DFT-r2SCAN predicts that Ta on Ru's site next to a vacancy of Ru in hcp Ru in P63/mmc (in the lowest form on its migration path) (remark: a rival form or path lies close; the same calculation in PBEsol missed its lab check) has a relaxation volume of -0.2 Å³.
LDA on r2SCAN+rVV10 geometries predicts that a Pca2_1 ZrO2 (111) slab in vacuum (5 cation layers) (polar axis c, at -1.5% biaxial strain, bare) (remark: not checked against measurements) has an energy of the equally strained crystal that it was cut from relative to the bulk monoclinic (P21/c) phase without strain of 34.3 meV per cation and a vacuum level at the polarization's positive face minus that at its negative face of -1.81 eV.
r2SCAN-D4//ωB97X-D3(BJ) gives the homogeneous gas reaction in which IrF6 and SiCl4 swap ligands to yield IrClF5 and SiCl3F (remark: not checked against measurements; strong spin-orbit coupling is left out) a transition-state enthalpy at 298 K (relative to the separated reactants, quartet path, step 1 of 2) of 91.9 kJ/mol.
r2SCAN on r2SCAN+rVV10 geometries predicts that intact adsorbed CoCp(CO)2 on bare, unpassivated (001) surface of the C54 polymorph of TiSi2 (coverage 0.64 per nm²) (remark: the thin slab distorts; the surface is metastable, as it has a lower form; at best metastable, as a reacted form is lower; a bond of the surface opens) has a work function with the adsorbate of 3.67 eV.
PBE0-D3(BJ) gives gaseous PH2(NHtBu) a dipole moment of 1.72 D, a HOMO energy of -6.92 eV, a calculated HOMO-LUMO gap of 6.62 eV, a zero-point energy of 411.4 kJ/mol, a standard entropy at 298 K of 370 J/(mol K) and a harmonic wavenumber of the strongest infrared band of 2312 cm-1.
r2SCAN+rVV10//rev-vdW-DF2 predicts that the adsorbate cyclo[CH2CH2CH2CH2CH] on an Al3Sc(111) slab with Al and Sc both in the terminating layer (remark: the same calculation in rev-vdW-DF2 missed its lab check) has a formation energy (against CH4(g) and H2(g)) of 4.02 eV.
r2SCAN+rVV10//rev-vdW-DF2 predicts that Al* on Al/Ni-terminated NiAl(110) (0.94 nm² cell) (remark: not checked against measurements) has a mean formation energy per adsorbate (1.1 per nm², against Al(s)) of 0.28 eV and a mean formation energy per adsorbate (12.8 per nm², against Al(s)) of -0.32 eV.
r2SCAN+rVV10 gives the reaction Si-N + HF → Si-F + H-N of one molecule with one Si-N bond in silicon-rich amorphous SiN:H containing 13 at.% hydrogen (modeled as Si52N56H16) (at one 1.75 Å bond picked as typical, with the attacked Si bonded to 4 N, and the leaving N to 3 Si at angles of 118° and 127° to the bond, in the product) (remark: the glass is a bond-switching model; the attacked bond doesn't fully break) a distance from the attacked Si to the leaving N of 1.87 Å, a distance from the attacked Si to the molecule's F of 1.70 Å, a distance from the molecule's F to the transferred H of 3.21 Å and a distance from the leaving N to the transferred H of 1.04 Å.